DFT results

Formula	Symmetry	System	measured	Functional	Result
Na2ZnSiO4	Pc, #7	-	-	phonons at Γ and the response to a field (r2SCAN)	static permittivity entered in the AMSET transport calculation 5.8; effective PO phonon energy ħω_PO 61 meV
AgAlCl4	I-4, #82	-	-	r2SCAN+rVV10	rigidity modulus 3 GPa; Young's modulus 9 GPa
Sr2CuGeSi2	Fmmm, #69	-	-	r2SCAN+rVV10	theoretical band gap 0.00 eV
AgHg2AlS4	I-4, #82	-	-	r2SCAN+rVV10	crystal density 5.95 g/cc; energy of cohesion 3.13 eV per atom
ScGaO3	P6_3cm, #185	-	-	DD-RSH-CAM with spin-orbit coupling	theoretical DD-RSH-CAM direct–fundamental gap difference Eg,dir − Eg 0.14 eV
Na2Pt(OH)6	P-3, #147	-	-	r2SCAN, of the electrons alone, at long wavelengths	birefringence 0.145; refractive index n 1.738
RbMnIO6	P312	-	-	r2SCAN+U	E_form -1.25 eV per atom
BaLaF5	C2/c, #15	-	-	DFT-r2SCAN	rigidity modulus 17 GPa; Young's modulus 47 GPa
Cu2InAlSe2S2	P1	-	-	DFT-HSE06	HSE06 birefringence at 248 nm 0.173; n(248 nm, HSE06) 2.95
La6Al11NbO28	C2, #5	-	-	DFT-r2SCAN	magnetic moment 0.00 μ_B/atom
TlDyTe2	R-3m, #166	-	density 7.39 g/cm³ (α-NaFeO2 type, X-ray density)	DFT-r2SCAN	crystal density 7.43 g/cc; energy relative to the most stable decomposition products -57 meV atom⁻¹
(01-12) Co2Al3 surface	P-3m1, #164	-	-	DFT-r2SCAN	work function 4.66 eV
half-Heusler TiPdSn	F-43m	-	-	DFT-r2SCAN	largest eigenvalue of κ_lat (r2SCAN, phonon BTE, T = 300 K) 14.53 W m-1 K-1
MoAlSi	P3_212, #153	-	-	DFT-r2SCAN	line resistivity at 8 nm linewidth and 300 K (square cross-section, r2SCAN with any spin-orbit coupling correction) 37.4 uOhm cm; r2SCAN Drude scattering time τ of electrons at 300 K, including any SOC correction 11.5 fs; phonon-limited resistivity at 77 K from the Ziman formula (r2SCAN, including any spin-orbit correction) 4.32 uOhm cm; ωp (r2SCAN + SOC correction, if any) 3.00 eV; r2SCAN phonon-limited temperature coefficient of resistivity α at 300 K with any correction for spin-orbit coupling 0.404 % per K; resistivity anisotropy ρ_max/ρ_min 2.45
RbLiCeO3	Cmcm, #63	-	-	DFT-r2SCAN	magnetic moment 0.00 μ_B/atom
Sr2Zn2As3	C2/m, #12	-	-	HSE06 with spin-orbit coupling where it matters, averaged at 300 K, over all directions	average hole effective mass (HSE06) 0.42 m₀
Ti3InO	Cmcm, #63	-	-	r2SCAN, with independent particles	film k at 248 nm 2.12; film n at 248 nm 1.87
Ti2V3C4	C2/m	-	-	DFT-r2SCAN	atomic volume 10.3 Å³/atom
MgZn3Se4	P-43m	-	-	r2SCAN+rVV10	lattice thermal conductivity κa at 300 K from r2SCAN BTE calculations 13.13 W m-1 K-1; BTE-calculated b-direction phonon thermal conductivity κph at 300 K in r2SCAN 13.13 W m-1 K-1; lattice thermal conductivity along the c axis at 300 K (BTE, r2SCAN) 13.13 W m-1 K-1; Λ50 at 300 K (phonon BTE, r2SCAN) 116.6 nm; isotropic average of the lattice thermal conductivity tensor at 300 K without isotopic disorder (phonon Boltzmann equation, r2SCAN meta-GGA) 13.79 W m-1 K-1; relative weight of four-phonon processes in the scattering of heat-conducting phonons at 300 K (r2SCAN Boltzmann transport) 16.0 %
Bi3Te2Se2	C2/m, #12	-	-	r2SCAN+rVV10	crystal density 7.51 g/cc; energy relative to the most stable decomposition products 78 meV atom⁻¹; energy of cohesion 2.85 eV per atom; Fermi-level density of states 0.38 per eV per atom
Ba2Nb5O9	P4/mmm	-	-	r2SCAN with the coupling to phonons	γ (r2SCAN, with SOC correction if any) 6.64 mJ/(mol K²)
(10-10) Pt3Te2 surface	R32, #155	-	-	DFT-r2SCAN	E_surf 0.73 J/m2
Ba3CaO4	Amm2	-	-	PBE0	theoretical band gap 4.47 eV
Hg2CdTe3	Cc, #9	-	-	r2SCAN with independent particles and HSE06's gap	polarization anisotropy of the absorption onset 0.00 eV; IPA optical dielectric constant 10.38; photovoltaic efficiency limit for an absorber thickness of 500 nm 17.7 %; α(589 nm) 12.08 per μm
Be4TeO7	F-43m, #216	temperature: 150	-	Boltzmann equation in r2SCAN	κl,avg (150 K, phonon BTE, r2SCAN) 229.32 W m-1 K-1; lattice thermal conductivity along the least conductive direction at 150 K (BTE, r2SCAN) 229.32 W m-1 K-1; κL,max/κL,min at 150 K (r2SCAN, BTE) 1.00; average phonon linewidth-to-frequency ratio at 150 K from the Boltzmann transport equation with r2SCAN 0.08 %
FeP4	C222_1, #20	-	FeP4 (monoclinic, P21/c): band gap 0.32 eV (300 K, thermal gap, twice the resistivity activation energy, resistivity vs temperature)	DFT-HSE06	theoretical band gap 1.84 eV
MgSbF5	C2/c	-	-	r2SCAN with the gap of HSE06, with independent particles	film k at 193 nm 0.45; film n at 193 nm 1.85
ordered Bi2Te1.5Se1.5	R3m, #160	-	-	r2SCAN+rVV10	Λ50 at 300 K (phonon BTE, r2SCAN) 38.5 nm; isotropic average of the lattice thermal conductivity tensor at 300 K without isotopic disorder (phonon Boltzmann equation, r2SCAN meta-GGA) 1.59 W m-1 K-1; relative weight of four-phonon processes in the scattering of heat-conducting phonons at 300 K (r2SCAN Boltzmann transport) 6.9 %
LiTi4O8	Cm, #8	-	-	DFT-r2SCAN	E_form -3.18 eV per atom
BaZnO2	P3_121, #152	-	-	DFT-r2SCAN	largest eigenvalue of κ_lat (r2SCAN, phonon BTE, T = 300 K) 3.16 W m-1 K-1
Zr4N	Cmce, #64	-	-	DFT-r2SCAN	atomic volume 19.5 Å³/atom
Ti5Si3C	P6_3/mcm, #193	-	-	phonons alone in r2SCAN, at 300 K	electron mean free path λ at 300 K (r2SCAN, with any SOC correction) 2.9 nm; phonon-limited electrical resistivity at 300 K (r2SCAN, including any spin-orbit correction) 60.80 uOhm cm